DFT results

r²SCAN+D3(BJ) run on ordered GaAs₀.₇₅P₀.₂₅ in Cm, -3% biaxial strain in the (001) plane finished: hole effective mass (harmonic mean over directions) = 0.215 m0, ΔE vs. the undeformed cell = 20.05 meV per atom, mean in-plane stress (negative in compression) = -5.082 GPa
PBEsol run on SrCaZr2O6 in Fm-3m (remark: doubtful) finished: hole effective mass (harmonic mean over directions) = 1.248 m0